Computed values

Ge1 Mn1 S1 Se1 (space group Pmn2$_{1}$, orthorhombic)
functional: LDA
formation energy from the elements: -0.32 eV per atom

Hf1 S1 Se1 (space group P3m1, trigonal), under biaxial strain of -1.5% in the (0001) plane
functional: LDA
strain energy per atom: 5.182 meV atom⁻¹
⟨σ$_{∥}$⟩ (tension positive): -2.577 GPa

Bi2 La2 Pd1 Pt1 (space group R3m, rhombohedral)
functional: PBEsol
formation energy from the elements: -1.01 eV per atom

cobalt monoselenide (space group P6$_{3}$/mmc, hexagonal), uniaxially strained by +1.5% along [0001]
functional: PBEsol
remark: doubtful
Fermi-surface average of v$_{F}$: 3.129 10⁵ m/s

rock-salt HfC (space group Fm-3m), +2% biaxial strain in the (001) plane, other dimensions held
functional: PBE+SOC
D(E) averaged from about 0.2 eV below to about 0.2 eV above E$_{F}$: 0.138 states/eV per atom

Cl6 Cu1 K2 Pb1 (space group Fm-3m, cubic)
functional: revPBE
V/N: 30.3 A^3/atom

O6 Te1 W1 (space group P4/mmm, tetragonal)
functional: GW (G0W0 from PBE)
calculated E$_{gap}$: 1.94 eV

SrLa2HfO6 (space group P21/c)
functional: MACE-MPA-0 (machine-learned potential)
B$_{0}$: 106 GPa